Computed values

ωB97X-D3(BJ) run on gaseous AsH2⁻, singlet, anion of: arsenic dihydride finished: As–H distance (center to ligand) = 1.534 angstrom, angle H-As-H = 92 degrees